bare TiN(100), reaction PhSH → SPh* + H* (by S-H scission, with the H going to the surface's N; PhSH = benzenethiol), 1.16 nm² cell / optB88-vdW//r2SCAN+rVV10 (remark: not checked against measurements) / energy change of reaction from isolated reactants to adsorbed products: -1.37 eV
*CH2CH → *CH2C + *H on the Co/Si-terminated CoSi2(110) facet / optB88-vdW//rev-vdW-DF2 (remark: not checked against measurements) / reaction energy E_rxn, non-interacting separate adsorbates: 0.64 eV
dissociation of adsorbed CH3C(O)CHCHCHCHCH into adsorbed CH2C(O)CHCHCHCHCH and H on Mo(110) / optB88-vdW//rev-vdW-DF2 (remark: not checked against measurements) / reaction energy E_rxn, non-interacting separate adsorbates: -0.59 eV
reaction star-C4* → CCC* + C* on Al-terminated θ-CuAl2(001), star-C4: three bare carbon atoms around a fourth / rev-vdW-DF2 (remark: not checked against measurements; the surface itself rearranges) / reaction energy E_rxn, non-interacting separate adsorbates: -0.96 eV
Ta3N5 glass, reaction Ta-N + H2O → Ta-OH + H-N of one molecule with one Ta-N bond, mean over 3 typical bonds / rev-vdW-DF2 on r2SCAN+rVV10 geometries (remark: the same calculation in r2SCAN+rVV10 missed its lab check on reaction energies; a learned potential made the glass; the search is unsure in glasses with a metal; many such bonds gave no path; at some sites the attacked bond doesn't fully break) / energy of reaction from the separated gas molecule and glass, negative when energetically favored: -0.73 eV
reaction Ru(cymene)(chd)* + O* → Ru(cyclo[C(CH(CH3)2)CHCHC(CH2)CHCH])(chd)* + OH* on Ru(0001), chd: 1,3-cyclohexadiene, cymene: p-cymene / r2SCAN+rVV10//rev-vdW-DF2 (remark: this method puts whole depositions too far uphill) / reaction energy E_rxn, non-interacting separate adsorbates: -2.34 eV
pristine Cu(111), reaction Ru(EtCp)2 → C14H17Ru* + H* (by C-H scission; Ru(EtCp)2 = bis(ethylcyclopentadienyl)ruthenium) at a full inhibitor layer of HCOOH (bound by HCOOH → CHO2* + ½ H2; 6.7 per nm²), 1.48 nm² cell / r2SCAN+rVV10 (remark: not checked against measurements; the inhibitors move aside, over an unknown barrier) / energy change of reaction from isolated reactants to adsorbed products: 0.66 eV
the reaction CH3CO* → CH2CO* + H* on W(110) / optB88-vdW//rev-vdW-DF2 (remark: not checked against measurements) / reaction energy E_rxn, non-interacting separate adsorbates: -0.19 eV
elementary step Ir(CH2CHCH2)3* + O* → Ir(CH2CHCH2)2(CH2CCH2)* + OH* on Ir(211) / optB88-vdW//rev-vdW-DF2 (remark: this method puts whole depositions too far uphill) / reaction energy E_rxn, non-interacting separate adsorbates: -0.55 eV
the reaction Ta(N(CH3)2)3(NH)* + H* → Ta(N(CH3)2)2(NH)* + HN(CH3)2* on N-terminated ε-TaN(10-11) / r2SCAN+rVV10//rev-vdW-DF2 (remark: this method puts whole depositions too far uphill) / reaction energy E_rxn, non-interacting separate adsorbates: -0.01 eV
AlH(CH3)F(ads) → AlH(CH3)(ads) + F(ads) on Al-terminated γ-TiAl(110) / r2SCAN+rVV10//rev-vdW-DF2 (remark: this method puts whole depositions too far uphill; the slab's lower magnetic state isn't used) / reaction energy E_rxn, non-interacting separate adsorbates: 0.42 eV
a-HfO2 with a surface OH coverage of 6.7 per nm², reaction O-H* + HfCl4 → O-HfCl3* + HCl at a full inhibitor layer of bis(dimethylamino)dimethylsilane (bound by SiMe2(NMe2)2 + H* → SiC4H12N* + C2H7N; 1.7 per nm²), less one molecule per cell,, 1.19 nm² cell / HSE06-D3(BJ)//r2SCAN+rVV10 (remark: not checked against measurements; one patch of a glass that a learned potential made) / E(separated products) − E(separated reactants): -1.48 eV
elementary step SiHBr* → SiH* + Br* on Si-terminated MoSi2(10-11) (hexagonal phase) / RPBE//rev-vdW-DF2 (remark: not checked against measurements; the surface itself rearranges) / reaction energy E_rxn, non-interacting separate adsorbates: -0.45 eV
a-SiO2 with a surface OH coverage of 4.1 per nm², reaction [C2H3O2]* + Mo(NtBu)2(NMe2)2 → NMe2* + [C2H3O2]Mo(NtBu)2(NMe2) (Mo(NtBu)2(NMe2)2 = bis(tert-butylimido)bis(dimethylamido)molybdenum) at a full inhibitor layer of acetic acid (bound by AcOH + OH* → C2H3O2* + H2O; 3.4 per nm²), 1.45 nm² cell / rev-vdW-DF2//r2SCAN+rVV10 (remark: not checked against measurements; one patch of a glass that a learned potential made; the slab has a lower form) / energy change of reaction from isolated reactants to adsorbed products: -0.71 eV / E(separated products) − E(separated reactants): 0.15 eV
F-terminated Si(100)-(2×1), one F per dimer atom, etch step (*Si)GeF3 + *Si-F → *Si + *Si + GeF4(g) (GeF4 leaving, with a neighbour's F; once the site has reacted with 2 F2; Ge in place of the reacting Si atom), 1.18 nm² cell / HSE06-D3(BJ)//r2SCAN+rVV10 with a ωB97M-V cluster correction (remark: r2SCAN+rVV10 missed its lab check on desorption) / net reaction energy after product desorption: 2.64 eV / E_des(product): 0.44 eV
formation of Mo(NH)* and I* from Mo(NH)I* on the Mo/N-terminated β-Mo2N(001) slab / optB88-vdW//rev-vdW-DF2 (remark: this method puts whole depositions too far uphill; the program warned about an electronic state) / reaction energy E_rxn, non-interacting separate adsorbates: 0.30 eV